Simulation summary

1. Pb4S3Te [Cmmm, orthorhombic]: PBEsol formation enthalpy -0.47 eV per atom
2. stibivanite (Sb2VO5) [C2/c, monoclinic], FM: vdW-DF formation enthalpy -1.79 eV per atom
3. TiMnFePt [F-43m, cubic]: MACE-MPA-0 (machine-learned potential) formation enthalpy -0.40 eV per atom
4. PtAg5 [P-62m, hexagonal]: HSE06 (remark: doubtful: it includes the strain energy of another functional's geometry) formation enthalpy 0.00 eV per atom
5. LaBiO2 [R-3m, rhombohedral]: MACE-MPA-0 (machine-learned potential) formation enthalpy -2.43 eV per atom
6. PbSi8C [R3m, rhombohedral]: vdW-DF3-opt2 formation enthalpy 0.37 eV per atom
7. Zn2GeSiP4 [I-4, tetragonal]: SevenNet-0 (machine-learned potential) formation enthalpy -0.27 eV per atom
8. HfSi6C7 [Imm2, orthorhombic]: PBEsol formation enthalpy -0.18 eV per atom
9. Fe2Si8As3P5 [P1, triclinic], P1-ordered, unlike-pair fraction 58%: PET-OMat-S (machine-learned potential) formation enthalpy -0.21 eV per atom
10. CsKNa2Zn4P4 [I4mm, tetragonal]: N12 formation enthalpy -0.33 eV per atom
11. Ca2BiTaO6 [Fm-3m]: vdW-DF-cx (remark: doubtful: it includes the strain energy of another functional's geometry) formation enthalpy -2.44 eV per atom
12. Ca3LaSe4 [Cmmm, orthorhombic]: r2SCAN formation enthalpy -2.27 eV per atom
13. V2SnS4Se2 [P3m1, trigonal]: rMS-RPBEl (remark: doubtful: it includes the strain energy of another functional's geometry) formation enthalpy -0.37 eV per atom
14. C3H3ClN2O3 [P2_1/m, monoclinic]: r²SCAN+D3(BJ) formation enthalpy -0.14 eV per atom
15. Mg2GeS4 [P-3m1]: r2SCAN formation enthalpy -1.15 eV per atom
16. CrAu2Ni [I-4m2]: PBEsol formation enthalpy 0.09 eV per atom
17. W4Ge3Si5 [Cm, monoclinic]: LAK formation enthalpy -0.02 eV per atom
18. InGeP [P3m1, trigonal]: HSE06 (remark: doubtful: it includes the strain energy of another functional's geometry) formation enthalpy 0.08 eV per atom
19. Co3Ni2 [P-3m1, trigonal]: PBEsol formation enthalpy 0.00 eV per atom
20. Mg2AuCu3 [R-3m]: HSE06 (remark: doubtful: it includes the strain energy of another functional's geometry) formation enthalpy -0.24 eV per atom
21. CdGa4As4Se [Cm, monoclinic]: SevenNet-0 (machine-learned potential) formation enthalpy -0.39 eV per atom
22. CdSnS2 [Pmmm, orthorhombic]: r2SCAN formation enthalpy -0.54 eV per atom
23. La2S2Te [I4/mmm]: WC (remark: doubtful: it includes the strain energy of another functional's geometry) formation enthalpy -1.91 eV per atom
24. BaMgAl3 [I-4m2]: SevenNet-0 (machine-learned potential) formation enthalpy -0.20 eV per atom